Calculated properties

r²SCAN-D4/SMD//B3LYP-D4 run on HF-mediated Sn–O bond scission in the SnO2 model cluster Sn(OH)2F-OSn(OH)3 in water, pathway with the entering group first bound to the metal, at 1 M etchant with 3 more explicit waters (remark: this method missed its lab check; includes the metal's uptake of water; the metal may hold too few waters; forms with a further bridge, which can be much lower, were left out) finished: relative Gibbs energy ΔG of the intermediate (bond uncleaved, incoming non-water group bound to the metal, 25 °C, separated reactants as zero) = -142.0 kJ/mol, ΔG(TS2, Sn–O cleavage + H transfer) vs. separated reactants at 25 °C = -86.1 kJ/mol
DLPNO-CCSD(T)/CBS//B3LYP-D4 plus ωB97M-V/SMD solvation run on reaction of the F⁻ anion with MoO2(OH)–OMoO2OH (model compound for MoO3) that cleaves the Mo–O linkage in water, pathway with the entering group first bound to the metal, at 1 M etchant with 3 more explicit waters (remark: this method missed its lab check; includes the metal's uptake of water; the metal may hold too few waters; forms with a further bridge, which can be much lower, were left out) finished: relative Gibbs energy ΔG of the intermediate (bond uncleaved, incoming non-water group bound to the metal, 25 °C, separated reactants as zero) = -52.3 kJ/mol, ΔG(TS2, Mo–O cleavage + H transfer) vs. separated reactants at 25 °C = 1.6 kJ/mol, ΔG of the product complex vs. separated reactants (25 °C) = -24.4 kJ/mol
ωB97M-V/C-PCM//B3LYP-D4 run on HBr-mediated Ta–O bond scission in the Ta2O5 model cluster TaO(OH)2-OTaO(OH)2 in water, 3 extra explicit H2O, [preassociated etchant] = 1 M, via initial coordination of the entering group to the metal (remark: this method missed its lab check; includes the metal's uptake of water; the metal may hold too few waters; forms with a further bridge, which can be much lower, were left out) finished: relative Gibbs energy ΔG of the intermediate (bond uncleaved, incoming non-water group bound to the metal, 25 °C, separated reactants as zero) = -132.5 kJ/mol